First-principles data

HSE predicts that tetragonal LiCoAsO4 (space group I-42d, no. 122) has a computed least direct gap of 4.12 eV and a density of 4.88 g/cm³. GGA-PBE gives orthorhombic Zn3Be2O5 (space group Cmc2_1, no. 36) a net moment of 0.0 μB/atom. GGA-PBE gives cubic MnNi2 (space group Fd-3m, no. 227) a computed band gap of 0.0 eV. r2SCAN+U gives monoclinic Li2NiAlO4 (space group P2/m, no. 10) a mass that the first step gives off as O2 of 4.9 %. HSE gives HfWO5 (space group C2/c) a volume of 17 Å³/atom. r²SCAN gives triclinic Sm4Fe3PdO12 (space group P-1, no. 2) a density of 7.49 g/cm³, an energy above competing phases of 26 meV/atom and a states at Fermi level of 0.01 per eV per atom. r²SCAN predicts that trigonal K3LiCr2O8 (space group P-3m1, no. 164) has a net moment of 0.0 μB/atom. r²SCAN gives hexagonal SrN (space group P-62m, no. 189) a density of 4.84 g/cm³, an energy above competing phases of 221 meV/atom and a cohesive energy of 3.75 eV/atom. PBEsol+DMFT at 600 K with a fixed double counting predicts that V2Mn4AlSi (space group P4/mmm) (double counting: fixed, kelvin: 600) has a magnetic ions' share of the states at the poorer edge of the gap by DMFT, taken as 0 if there is no gap or a wide band sets it of 0.0 %. GGA-PBE gives K3TaSe4 (space group P-43m) a net moment of 0.0 μB/atom. GGA-PBE predicts that tetragonal UNI (space group P4/nmm, no. 129) has an energy of formation of -1.3 eV/atom. HSE gives BaAl2Se4 (space group I422) a computed least direct gap of 4.18 eV.